Within r²SCAN+rVV10, trigonal Na2AgGaBi2 [No. 156] is found to have a ΔE_f of -0.21 eV atom⁻¹.